DFT results

compound, space group, system, theory, remark, result
Ni-Co-Ir compound Ni₁₃CoIr₂, #123, -, DFT (r2SCAN), doubtful: the cell is unstable against strain in DFT, C11 169.9 GPa; C12 284.6 GPa; C13 200.8 GPa; C33 342.2 GPa; C44 157.1 GPa
Ni-Ag-Au compound Ni₈AgAu₃, #187, -, PET-OMat-S (machine-learned potential), -, C11 169.0 GPa; C12 261.2 GPa; C13 62.44 GPa; C33 349.3 GPa; C44 8.66 GPa
Ti-Zn-Cd compound TiZnCd₂, #123, -, hybrid DFT (HSE06), "doubtful: differences from other cells or methods may come from unequal k-meshes, smearings or other settings", C11 96.64 GPa; C12 103.7 GPa; C13 66.84 GPa; C33 124.5 GPa; C44 53.80 GPa
Ta-Ti-Rh compound TaTiRh₂, #123, -, PET-OMat-S (machine-learned potential), -, C11 306.2 GPa; C12 137.2 GPa; C13 155.1 GPa; C33 323.4 GPa; C44 39.80 GPa
cesium copper bismuth chloride Cs₂CuBiCl₆, #139, using the Cs₂CuAuCl₆ cell parameters, MACE-MPA-0 (machine-learned potential), -, C11 53.19 GPa; C12 27.44 GPa; C13 14.61 GPa; C33 20.10 GPa; C44 9.30 GPa
cadmium hexafluorozirconate, #148, -, DFT-PBEsol, doubtful: the cell is unstable against strain in DFT, C11 5.26 GPa; C12 -25.13 GPa; C13 -11.68 GPa; C33 9.05 GPa; C44 -7.30 GPa
Pd-Au-Ag-In compound Pd₂Au₃AgIn₃, #189, -, PET-MAD-S 1.6 (machine-learned potential), -, C11 115.6 GPa; C12 137.3 GPa; C13 80.67 GPa; C33 92.48 GPa; C44 7.11 GPa
Hf₃SiO₈, #121, -, DFT-PBEsol, doubtful: the cell is unstable against strain in DFT, C11 364.5 GPa; C12 247.2 GPa; C13 134.5 GPa; C33 362.4 GPa; C44 -5.75 GPa
Pd-Co-Ag-In compound Pd₃Co₂AgIn₂, #160, -, SevenNet-0 (machine-learned potential), -, C11 156.0 GPa; C12 127.3 GPa; C13 114.3 GPa; C33 150.6 GPa; C44 -4.14 GPa
silver holmium oxide AgHoO₂, #166, -, SevenNet-0 (machine-learned potential), not the ground state, C11 205.2 GPa; C12 102.1 GPa; C13 68.19 GPa; C33 113.3 GPa; C44 -12.92 GPa
indium lithium sulfide InLiS, #166, -, PET-OMat-S (machine-learned potential), -, C11 27.83 GPa; C12 30.15 GPa; C13 11.64 GPa; C33 82.51 GPa; C44 0.41 GPa
TaPt, Pm-3m, on the lattice of TaCo, EAM (force field), -, C11 401.2 GPa; C12 500.2 GPa; C44 122.3 GPa
Mo-Co compound MoCo₇, #187, -, EAM (force field), -, C11 168.3 GPa; C12 219.8 GPa; C13 106.8 GPa; C33 324.8 GPa; C44 49.77 GPa
vanadium tin oxide VSnO₂, #166, -, DFT-PBEsol, doubtful: the cell is unstable against strain in DFT, C11 139.0 GPa; C12 161.8 GPa; C13 81.28 GPa; C33 254.5 GPa; C44 23.31 GPa
strontium potassium fluoride SrK₆F₈, #148, -, PET-MAD-S 1.6 (machine-learned potential), -, C11 59.21 GPa; C12 32.40 GPa; C13 21.70 GPa; C33 28.20 GPa; C44 7.74 GPa
In6Rh2Pt, P-3m1, -, SevenNet-0 (machine-learned potential), -, C11 91.74 GPa; C12 74.97 GPa; C13 55.53 GPa; C33 72.92 GPa; C44 9.85 GPa
cesium thallium niobium selenide CsTl₂NbSe₄, #121, -, PET-OMAD-S (machine-learned potential), -, C11 50.61 GPa; C12 8.62 GPa; C13 5.79 GPa; C33 30.20 GPa; C44 2.22 GPa
Sc-Pt-Zn compound ScPt₂Zn₂, #123, using the LaPt₂Zn₂ cell parameters, MACE-MPA-0 (machine-learned potential), -, C11 91.38 GPa; C12 10.01 GPa; C13 55.24 GPa; C33 181.8 GPa; C44 -8.37 GPa
CaBSbO₅, #152, -, SevenNet-l3i5 (machine-learned potential), -, C11 82.96 GPa; C12 79.08 GPa; C13 39.61 GPa; C33 213.4 GPa; C44 -12.97 GPa
Mn-Cu-Al compound MnCu₄Al₅, #123, -, SevenNet-0 (machine-learned potential), -, C11 94.39 GPa; C12 107.9 GPa; C13 109.5 GPa; C33 166.1 GPa; C44 47.31 GPa
PdAuAg2, P-3m1, -, DFT-PBEsol, doubtful: the cell is unstable against strain in DFT, C11 91.32 GPa; C12 123.4 GPa; C13 83.48 GPa; C33 200.0 GPa; C44 42.09 GPa
Ta₄AuC₂Bi, #187, -, PET-MAD-S 1.6 (machine-learned potential), -, C11 267.2 GPa; C12 138.9 GPa; C13 142.6 GPa; C33 247.3 GPa; C44 -9.65 GPa
Sr-Zn-Ga-Pb compound Sr₂Zn₃Ga₄Pb, #115, -, PET-MAD-S 1.6 (machine-learned potential), -, C11 83.54 GPa; C12 26.20 GPa; C13 37.69 GPa; C33 89.14 GPa; C44 -43.99 GPa
copper lanthanum arsenide Cu₃LaAs₂, #164, -, PET-MAD-S 1.6 (machine-learned potential), doubtful: the cell is unstable against strain in DFT, C11 157.3 GPa; C12 68.89 GPa; C13 51.66 GPa; C33 145.0 GPa; C44 -1.20 GPa
rubidium osmium fluoride RbOsF₆, #166, -, PET-OMat-S (machine-learned potential), -, C11 23.70 GPa; C12 13.62 GPa; C13 6.63 GPa; C33 22.44 GPa; C44 0.67 GPa
InAl4N2As3, I-4m2, -, SevenNet-0 (machine-learned potential), doubtful: it relaxed to a cell whose proportions differ from the given one's by over 8%, C11 114.2 GPa; C12 73.00 GPa; C13 82.11 GPa; C33 100.2 GPa; C44 -162.3 GPa
sodium lithium zinc telluride NaLiZnTe₂, #119, -, DFT (r2SCAN), doubtful: the cell is unstable against strain in DFT, C11 62.07 GPa; C12 4.51 GPa; C13 9.13 GPa; C33 53.97 GPa; C44 -42.87 GPa
PtCu3Al4, Im-3m, -, EAM (force field), -, C11 79.18 GPa; C12 101.4 GPa; C44 53.67 GPa
cesium copper bromide CsCuBr₂, #129, -, DFT-PBEsol, -, C11 31.40 GPa; C12 34.33 GPa; C13 7.26 GPa; C33 35.69 GPa; C44 3.84 GPa
FeMnRb₂C₆N₆, #225, -, DFT (r2SCAN), -, C11 109.9 GPa; C12 26.97 GPa; C44 -6.22 GPa; largest on-site spin moment 4.372 Bohr magnetons
Cu-Pb compound Cu₆Pb, #166, -, PET-MAD-S 1.6 (machine-learned potential), -, C11 174.4 GPa; C12 90.79 GPa; C13 69.19 GPa; C33 81.59 GPa; C44 22.20 GPa
vanadium tantalum silicide VTaSi, #139, -, PET-OMAD-S (machine-learned potential), -, C11 182.8 GPa; C12 194.3 GPa; C13 108.5 GPa; C33 366.6 GPa; C44 56.00 GPa